Boltzmann equation in the hybrid HSE06 run on CaBe2Te3 (space group Cc), temperature: 300 finished: orientationally averaged κph at room temperature from the BTE with HSE06 force constants = 2.56 W/(m·K), min. principal κL (300 K, BTE, HSE06) = 2.28 W/(m·K), ratio of maximum to minimum directional lattice thermal conductivity at room temperature from the Boltzmann transport equation with HSE06 = 1.31, mean relative phonon linewidth at room temperature (BTE, HSE06) = 1.67 %, off-diagonal share of the lattice thermal conductivity at room temperature in an HSE06 BTE calculation = 3.49 %